atomic I adsorbed on Ni/Si-terminated NiSi(111) precovered with 1.9 (EtCp) per nm², cell cross-section 1.54 nm^2 by rev-vdW-DF2 (remark: this method missed its lab check on clean surfaces; the clean surface's cell may differ in width) → ΔE_ads relative to the clean surface (positive = weaker adsorption) -0.09 eV
decomposition of surface-bound SiF4 to surface-bound SiF3 and F on Si-terminated PtSi(011) (b < a < c) bearing an Si precoverage of 10.1 per nm², cell cross-section 1.58 nm^2 by r2SCAN+rVV10//rev-vdW-DF2 (remark: the same calculation in rev-vdW-DF2 missed its lab check on clean surfaces' barriers; the clean surface was searched harder than the layer) → difference in gas-referenced transition-state energy between the covered and clean surfaces (covered − clean) 0.01 eV